DFT results

ScPd2Sn (P63/mmc) was studied in r2SCAN+SOC, where its density of states within about 0.2 eV of the Fermi level equals 0.467 states/eV per atom.
Cu4Hf3Si2 (P-62m) was studied in DFT-LDA, where its density of states within about 0.2 eV of the Fermi level equals 0.335 states/eV per atom.
The (100) surface of CaPdNiP2 (I-4m2) (4.0 Å film) was studied in r2SCAN meta-GGA, where its density of states within about 0.2 eV of the Fermi level equals 0.283 states/eV per atom.
Within DFT-LDA, Ag3In (P63/mmc) is found to have a density of states within about 0.2 eV of the Fermi level of 0.305 states/eV per atom.
Within r2SCAN meta-GGA, a (10-10) slab of GaPt2Y (ca. 11 Å thick, in the ordered crystal's own setting, outermost Pt sites occupied by Ni) is found to have a density of states within about 0.2 eV of the Fermi level of 0.547 states/eV per atom.
Within r2SCAN meta-GGA, a CrRu5Si4(1 0 1) slab (P4/mmm) (8.5 Å thin film) (remark: not the ground state; doubtful) is found to have a density of states within about 0.2 eV of the Fermi level of 0.531 states/eV per atom, a spin polarisation near the Fermi level of 19.85 % and a largest spin moment on one atom of 3.105 μB.
The (10-10) surface of La3IrNi2Zn3 (P-62m) (18.5 Å film) was studied in vdW-DF3-opt2, where its density of states within about 0.2 eV of the Fermi level equals 0.680 states/eV per atom.
Within DFT-LDA, Co2IrNi (P-6m2) is found to have a density of states within about 0.2 eV of the Fermi level of 1.387 states/eV per atom, a mean Fermi velocity of 2.451 10⁵ m/s, a spin polarisation near the Fermi level of -20.48 % and a largest spin moment on one atom of 1.634 μB.
Within GGA-PBEsol, a CuRh3Sc4(1 1 0) slab (P4/mmm) (4.5 Å thin film) is found to have a density of states within about 0.2 eV of the Fermi level of 0.557 states/eV per atom.
Within TM, a RuV4W(1 0 0) slab (Cmmm) (4.2 Å thin film) is found to have a density of states within about 0.2 eV of the Fermi level of 1.447 states/eV per atom.
Within DFT-LDA, an orthorhombic iron tetraboride(0 1 0) slab (10.5 Å thin film) is found to have a density of states within about 0.2 eV of the Fermi level of 0.311 states/eV per atom.
Within HSE06 hybrid DFT, an AlIr2Zn(1 1 0) slab (Fm-3m) (6.3 Å thin film) (remark: doubtful) is found to have a density of states within about 0.2 eV of the Fermi level of 0.357 states/eV per atom.
Within r2SCAN meta-GGA, the (11-20) surface of Pd2CuAl3 (P-3m1) (8.5 Å film) is found to have a density of states within about 0.2 eV of the Fermi level of 0.352 states/eV per atom.
a GaNiV4(1 0 0) slab (Cmmm) (5.9 Å thin film) was studied in GGA-PBEsol, where its density of states within about 0.2 eV of the Fermi level equals 1.111 states/eV per atom.
A (001) slab of CaPd2Sn (ca. 11 Å thick, in the ordered crystal's own setting, outermost Ca sites occupied by Cd) was studied in N12, where its density of states within about 0.2 eV of the Fermi level equals 0.502 states/eV per atom.
Within HSE06 hybrid DFT, a (110) slab of CaPd5Sc4 (ca. 9 Å thick, in the ordered crystal's own setting, outermost Ca sites occupied by Sr) is found to have a density of states within about 0.2 eV of the Fermi level of 0.486 states/eV per atom.
Within r2SCAN+SOC, a HfNb2Si2Zr(1 0 0) slab (I4mm) (7.6 Å thin film) is found to have a density of states within about 0.2 eV of the Fermi level of 1.072 states/eV per atom.
Within HSE06 hybrid DFT, a CoSc2Si2(0 1 0) slab (C2/m) (3.9 Å thin film) is found to have a density of states within about 0.2 eV of the Fermi level of 0.362 states/eV per atom.
ordered Ta0.5Nb0.5C (R3m) was studied in N12, where its density of states within about 0.2 eV of the Fermi level equals 0.111 states/eV per atom.
Within HISS+SOC, an AuPtTi(1 1 0) slab (I4mm) (9.4 Å thin film) is found to have a density of states within about 0.2 eV of the Fermi level of 0.358 states/eV per atom.
Within r2SCAN meta-GGA, a Zn3Zr(0001) slab (P63/mmc) (4.3 Å thin film) (remark: doubtful) is found to have a density of states within about 0.2 eV of the Fermi level of 0.743 states/eV per atom.
Within DFT-LDA, CSi6Sn3 (Imm2) is found to have a density of states within about 0.2 eV of the Fermi level of 0.128 states/eV per atom.
Zr4Cu3 (I4/mmm) was studied in GGA-PBEsol, where its density of states within about 0.2 eV of the Fermi level equals 0.625 states/eV per atom, its shear modulus (Hill average) equals 49.64 GPa, its Young's modulus (Hill average) equals 131.2 GPa, its elastic constant C11 equals 181.1 GPa, its elastic constant C12 equals 77.13 GPa and its elastic constant C13 equals 105.6 GPa.
a Pd4RhZn5(1 0 1) slab (P4/mmm) (11.9 Å thin film) was studied in GGA-PBEsol, where its density of states within about 0.2 eV of the Fermi level equals 0.339 states/eV per atom.